First-principles data

Formula & Space group & Method & Formation energy per atom [eV per atom] \\
\hline
Nb2Te & C2/m & r2SCAN & -0.33 \\